When the gas-phase dissociation SiMe3(NHMe) → SiMe3 + NHMe is calculated with ωB97M-V//ωB97X-D3(BJ) (remark: not checked against measurements), the bond dissociation energy at 0 K is 4.41 eV. We ran r²SCAN+rVV10 on the etch step (*Si)2(*SiH)GeF + HF(g) + H2O(g) → (*Si)2GeF2 + *SiH2 + H2O(g) (HF breaking the Ge-Si dimer bond, with H2O as the proton's relay; Ge in place of the reacting Si atom) on Si(100) 2×1 with both atoms of every dimer bearing one H (1.18 nm² cell) (remark: this method missed its lab check on barriers) and found that its Ea from the adsorbed state is 1.52 eV, its ETS relative to the separated reactants is 0.54 eV and its reverse activation barrier relative to the adsorbed products is 1.61 eV. We ran transition-state theory on rev-vdW-DF2 with r²SCAN+rVV10's prefactor on a single iridium adatom on the bare NiSi(010) surface indexed in the Pnma setting with b as the smallest lattice parameter (remark: the same calculation in r2SCAN+rVV10 missed its lab check on barriers; the adatom is metastable, as it's lower once it enters or rearranges the surface; probably depends on the cell's size; the thin slab distorts; the surface is metastable, as it has a lower form) and found that its rate constant k_hop(25 °C) per path, easiest direction is 2e-15 s⁻¹, its rate constant k_hop(100 °C) per path, easiest direction is 6e-10 s⁻¹, its rate constant k_hop(250 °C) per path, easiest direction is 0.0011 s⁻¹ and its rate constant k_hop(400 °C) per path, easiest direction is 3.1 s⁻¹. We ran r²SCAN on the calcium–silicon complex (Ca_Hf–Si_Hf) in monoclinic HfO₂ (P2₁/c, no. 14) (charge -2, C1 symmetry, local vibrational mode: the highest of 2, mainly a stretch of O-Si) (remark: the structure may be metastable in r2SCAN) and found that its fraction of the mode's kinetic energy on one O atom 1.62 Å from the defect Si atom is 0.75, its KE(defect Si)/KE(mode) is 0.18 and its fraction of the mode's kinetic energy on one O atom 1.67 Å from the defect Si atom is 0.02. When a 5-atom Sb cluster on bare distorted cubic TaN(100) (unreacted with the surface) is calculated with RPBE (remark: the same calculation in r2SCAN+rVV10 missed its lab check; a larger cell may hold a lower, longer shape; a soft, vacancy-free slab, unlike the real crystal), the energy of the heaped or upright form less the flat-lying form is 0.69 eV. We ran LAK on r²SCAN geometries on an In atom (neighbours O at 2.12, 2.13, 2.15, 2.16 and 2.20 Å; nearest metal Zn at 3.05 Å; 2.19 Å from the defect) at an O vacancy (charge +2; the missing O was bonded to 1 In, 1 Ga and 2 Zn; nearest metals In at 2.2 Å, Zn at 2.6 Å, Zn at 2.8 Å, Ga at 2.9 Å and Zn at 3.0 Å) in amorphous In-Ga-Zn oxide (In:Ga:Zn = 5:1:6) (remark: such values missed their lab check, which had only other elements; a learned potential made the glass; the structure isn't a minimum in HSE06) and found that its ¹¹⁵In quadrupole coupling C_Q (eQV_zz/h) is 238 MHz and its asymmetry parameter η of the electric field gradient tensor is 0.29. When the reaction Ti(N(CH3)2)2(NH3)Cl* → Ti(N(CH3)2)2(NH3)* + Cl* on N/Ti-terminated TiN(100) is calculated with harmonic transition-state theory on RPBE//rev-vdW-DF2, the 200 °C forward rate constant, log10(k/s⁻¹) is 6.6, the 300 °C forward rate constant, log10(k/s⁻¹) is 7.7, the 400 °C forward rate constant, log10(k/s⁻¹) is 8.5 and the log10 kb (s⁻¹ per site, unit coverages) at 300 °C is 11.0. We ran HSE06 on r²SCAN geometries on the perfect 0° (screw) dislocation in Ge (Fd-3m, no. 227) (Burgers vector 1/2⟨110⟩, line along ⟨110⟩, core structure: glide set, reconstructed with a double period, dipole array with cores 20 Å apart) (remark: this method missed its lab check) and found that its HOMO position above bulk Ev, bulk bandgap 0.77 eV is 0.17 eV and its lowest unoccupied level relative to the bulk VBM (bulk band gap 0.77 eV) is 0.42 eV. When an O atom (bonded to 3 In and 1 Ga; 2.94 Å from the defect) at an O vacancy (charge 0; the missing O was bonded to 3 In and 1 Zn; nearest metals In at 1.7 Å, In at 2.1 Å, Zn at 2.3 Å, In at 2.4 Å and Zn at 3.3 Å) in amorphous oxide with a metal composition of In:Ga:Zn = 4:1:1 is calculated with r²SCAN (remark: such values missed their lab check; a learned potential made the glass; it may ionize in a larger cell), the oxygen-17 quadrupolar coupling C_Q is -2.81 MHz and the asymmetry parameter η of the electric field gradient tensor is 0.51. We ran scalar-relativistic Hartree-Fock on a single gas-phase pair of neutral Na and Os atoms (lowest electronic state found, relative to the separate atoms) (remark: not checked against measurements) and found that its pair interaction energy at an interatomic distance of 0.6 Å is 668.7 eV, its pair interaction energy at an interatomic distance of 0.7 Å is 387.8 eV and its pair interaction energy at an interatomic distance of 0.8 Å is 240.3 eV. When [Hf(HPO₄)(H₂O)₆]2+ (solvent: water) (dodecahedral, singlet, ligand bound by 2 phosphoryl O, protonated at phosphoryl O; ligand, in any protonation state: phosphate) is calculated with ωB97M-V/SMD//B3LYP-D4 with no outer waters, the highest occupied molecular orbital (HOMO) energy is -10.880 eV, the energy of the lowest unoccupied molecular orbital (which may be diffuse) is 0.328 eV, the implicit-solvent free energy of solvation is -1161.4 kJ/mol and the total dipole moment (COM origin) is 26.72 D. When a nitrogen interstitial defect (Nᵢ) in ordered In₀.₇₅Al₀.₂₅As (P-43m, no. 215) (an ordered alloy) is calculated with r²SCAN+rVV10 with HSE06 band edges (remark: a lower state may be missing), the highest stable defect charge state is 1 e. We ran PBEsol on the band of the umbrella of CH3 bonded to Si (2 modes per cell) at the reacting site after the step O-H* + SiMe2(NMe2)2 → O-SiMe2(NMe2)* + HNMe2 on hydroxylated α-Al₂O₃(0001) slab bearing 15.3 bridging OH per square nanometer of surface (1.4 nm² cell) (remark: such values missed their lab check in r2SCAN+rVV10; the product may have lower forms) and found that its intensity-weighted harmonic frequency ΣI_iω_i/ΣI_i is 1187 1/cm. When an O atom (bonded to 3 In and 1 Ga; 3.21 Å from the defect) at an O vacancy holding one H (charge +1; as H on metal; the missing O was bonded to 3 In and 1 Ga; nearest metals Ga at 1.7 Å, In at 2.2 Å, In at 2.5 Å, Ga at 3.3 Å and In at 3.4 Å) in a-InGaO (In:Ga = 3:1) is calculated with LAK on r²SCAN geometries (remark: such values missed their lab check; a learned potential made the glass), the oxygen-17 quadrupolar coupling C_Q is 3.06 MHz. When an isolated pair of neutral Zn and Cs atoms (lowest electronic state found, classical scattering by the repulsive part of the potential, by centre-of-mass energy) is calculated with scalar-relativistic CCSD(T) (remark: not checked against measurements), the σMT(E = 100 eV) is 4.71 Å², the σMT(E = 300 eV) is 2.92 Å², the σMT(E = 1000 eV) is 1.64 Å² and the σMT(E = 3000 eV) is 0.862 Å². We ran r²SCAN on Ru (Fm-3m) (in tension along [100], other stresses relaxed) (remark: past the first instability in r2SCAN) and found that its d(Ru–Ru) (most elongated Ru–Ru bond, tensile strain ε = 7.5%) is 2.752 Å, its d(Ru–Ru) (most elongated Ru–Ru bond, tensile strain ε = 10%) is 2.780 Å, its d(Ru–Ru) (most elongated Ru–Ru bond, tensile strain ε = 12.5%) is 2.810 Å, its d(Ru–Ru) (most elongated Ru–Ru bond, tensile strain ε = 15%) is 2.841 Å, its d(Ru–Ru) (most elongated Ru–Ru bond, tensile strain ε = 17.5%) is 2.872 Å and its d(Ru–Ru) (most elongated Ru–Ru bond, tensile strain ε = 20%) is 2.903 Å. When SiF₂* → SiF* + F* on the Si-terminated Mo₃Si(110) surface is calculated with optB88-vdW//rev-vdW-DF2 (remark: not checked against measurements), the ΔEr (each adsorbed species calculated separately) is 0.20 eV. We ran detailed balance with unit sticking on optB88-vdW//rev-vdW-DF2 on CH₃C(CH₃)NH surface species on an Al₃Ta(110) slab with aluminum termination (remark: the same calculation in rev-vdW-DF2 missed its lab check on binding energies) and found that its desorption rate constant at 200 °C, log10(k/s⁻¹) is 3.7, its desorption rate constant at 300 °C, log10(k/s⁻¹) is 5.9 and its desorption rate constant at 400 °C, log10(k/s⁻¹) is 7.4. When an O atom (bonded to 4 In; 3.05 Å from the defect) at interstitial H (charge -1; as H on metal; nearest metals In at 1.9 Å, In at 2.0 Å, In at 2.9 Å, In at 3.1 Å and In at 3.1 Å) in In₂O₃ in the amorphous phase is calculated with r²SCAN (remark: such values missed their lab check; a learned potential made the glass; usually not the lowest form at this charge), the oxygen-17 quadrupolar coupling C_Q is 2.53 MHz and the asymmetry parameter η of the electric field gradient tensor is 0.43. We ran binary-encounter-Bethe (BEB) theory on Hartree-Fock orbitals with an ωB97M-V threshold on gaseous BHMe2 (name: dimethylborane) (remark: not checked against measurements) and found that its electron-impact ionisation rate coefficient for Maxwellian electrons at kT = 2 eV is 1.1e-16 m³/s, its electron-impact ionisation rate coefficient for Maxwellian electrons at kT = 3 eV is 1.1e-15 m³/s, its electron-impact ionisation rate coefficient for Maxwellian electrons at kT = 5 eV is 9e-15 m³/s and its electron-impact ionisation rate coefficient for Maxwellian electrons at kT = 10 eV is 5.3e-14 m³/s. We ran optB88-vdW//rev-vdW-DF2 on the surface dissociation step RhCl(PF₃)* + * → Rh(PF₃)* + Cl* on Al/Rh-terminated RhAl(110) (remark: this method puts whole depositions too far uphill) and found that its ΔEr (each adsorbed species calculated separately) is 0.15 eV. We ran PBEsol ΔSCF on r²SCAN+rVV10 geometries on a surface Al atom (bonded to 9 Al, and to N of the adsorbate; 0.2 Å above the adsorbate-free surface's top heavy atom; one of 2 alike) beside intact adsorbed NH2 on bare (111)-oriented aluminum surface (coverage 0.91 per nm²) (remark: its lab check passed, but had no case like this) and found that its Al 2p3/2 XPS peak position on a Fermi-referenced binding-energy scale calibrated with one measured line is 73.06 eV and its Al 2p3/2 CLS relative to the substrate component is 0.42 eV. When the reaction Ir(EtCp)* → Ir(cyclo[C(CHCH3)CHCHCHCH])* + H* on Al/Ir-terminated IrAl(110) is calculated with r²SCAN+rVV10//rev-vdW-DF2 (remark: the same calculation in rev-vdW-DF2 missed its lab check), the activation energy (Ea) relative to the adsorbed reactant state is 0.63 eV. When the reaction Ta(NMe2)5 → Ta(NMe2)4* + NMe2* (with further changes of bonds; Ta(NMe2)5 = pentakis(dimethylamido)tantalum) on Cu₂O(100) with 5.6×10¹⁴ cm⁻² bridging OH (copper native oxide model) (1.43 nm² cell, gas at 10 Pa) is calculated with transition-state theory on HSE06-D3(BJ)//r²SCAN+rVV10 (remark: r2SCAN+rVV10 missed its lab check on sticking probabilities; other bonds change too; the product can fall back, so it assumes a further step that takes 1 s; the saddle may be that of another motion; with estimated vibrations), the log10(net TOF / s⁻¹) at 150 °C, without competing reactions is 2.9, the log10(net TOF / s⁻¹) at 250 °C, without competing reactions is 1.8, the log10(net TOF / s⁻¹) at 350 °C, without competing reactions is 0.2 and the log10(net TOF / s⁻¹) at 450 °C, without competing reactions is -2.1. We ran ωB97X-D3(BJ) on gaseous Ti(tBu)Cl3⁺ (doublet, cation of: (tert-butyl)trichlorotitanium) (remark: the ion is at best metastable) and found that its central atom–ligand distance d(Ti–C) is 2.243 Å, its shortest Ti–Cl bond length (central atom to ligand) is 2.129 Å, its maximum Ti–Cl distance (central atom to ligand) is 2.146 Å, its smallest C–Ti–Cl valence angle is 103 deg, its widest C–Ti–Cl angle is 119 deg and its smallest Cl–Ti–Cl valence angle is 108 deg. We ran r²SCAN+rVV10 on the reaction Si-CH3 + HCl → Si-Cl + CH4 of one molecule with one Si-CH3 bond in porous organosilicate glass (SiCOH) with two methyl groups to three Si (modelled as Si27C18O45H54) (at one 1.83 Å bond picked as typical, with the attacked Si bonded to 3 O and 1 C, and the leaving C to 3 H and 1 Si at angles of 110°, 111° and 111° to the bond) (remark: this method missed its lab check on reaction energies; the glass is a bond-switching model) and found that its reaction energy (relative to the gas-phase molecule and pristine glass, by-product in the gas phase, negative if exothermic) is -0.94 eV. When Ge in place of one Si atom 0.6 Å below the Ni-terminated δ-Ni2Si(100) surface (axes b < a < c) is calculated with rev-vdW-DF2, the Ge height above the topmost atoms of the clean surface is -0.07 Å, the off-site displacement of Ge is 0.53 Å, the shortest Ge–Ni distance is 2.32 Å, the atoms-in-molecules (AIM) charge of germanium is 0.15 e and the maximum host-atom displacement Δr_max is 0.10 Å. When Y/Ta co-substituted Pca2₁ ZrO₂ (Y on 6.25% of cation sites, Ta on 6.25% of cation sites) ((001) film at 0% biaxial strain, one quasi-random Zr28Y2Ta2O64 cell, lowest unconstrained path found for polarization reversal in 32 formula units) is calculated with LDA (remark: not checked against measurements; its saddle is one of uniform reversal), the energy barrier for polarization reversal is 29.5 meV per formula unit. We ran PBEsol ΔSCF on r²SCAN geometries on the fluorine–vacancy complex (F_O–V_Hf) in ordered Hf₀.₅Zr₀.₅O₂ (Pc, no. 7) (polar orthorhombic phase, Hf and Zr in alternate (001) planes, charge -3, on the O site with 2 Hf at 2.04 to 2.13 Å and 1 Zr at 2.17 Å, atom: Hf with 6 O at 2.03 to 2.22 Å and 1 F at 2.14 Å, 2.1 Å from the defect) (remark: such values missed their lab check, which had only other elements; the frozen core may make Hf's shifts 10 to 20% too large) and found that its Hf 4f core-level shift relative to the perfect crystal is -0.16 eV. When a Zn atom (bonded to 4 O; 3.33 Å from the defect) at an O vacancy (charge +2; the missing O was bonded to 1 Ga and 2 Zn; nearest metals Zn at 1.9 Å, Zn at 2.0 Å, Ga at 2.2 Å, Zn at 3.3 Å and Ga at 3.5 Å) in low-density amorphous InGaZnO₄ (5.24 g/cm³) is calculated with r²SCAN (remark: not checked against measurements; a learned potential made the glass; without the cell's charged background, about 0.2 eV higher per unit of positive charge; with the core hole its sign may differ), the initial-state ΔBE(Zn 1s) vs. the Zn mean in the defect-free film is 0.24 eV and the Zn 1s BE shift (initial state only, same atom, defective minus pristine) is 0.54 eV. We ran r²SCAN+rVV10//rev-vdW-DF2 on the reaction cyclo[CH2CHCHCHCHCH]* → C6H6* + H* on Al-terminated γ-TiAl(110) (remark: not checked against measurements; the slab's lower magnetic state isn't used) and found that its ΔEr (each adsorbed species calculated separately) is -0.89 eV. We ran PBEsol ΔSCF on HSE06 geometries on an O atom (bonded to 3 Hf at 2.04 to 2.09 Å; 5.9 Å into the monoclinic HfO2 from the interface) in a stack of monoclinic HfO₂(001) slab supported on non-crystalline SiO₂ (remark: atoms' shifts narrowly missed their lab check; one small model of the interface) and found that its O 1s core-level shift (CLS) referenced to the mean binding energy within the m-HfO₂ layer is -0.08 eV, its initial-state part of the O 1s shift (relative to the mean line inside the monoclinic HfO2) is -0.10 eV and its final-state (screening) part of the O 1s shift (relative to the mean line inside the monoclinic HfO2) is 0.02 eV.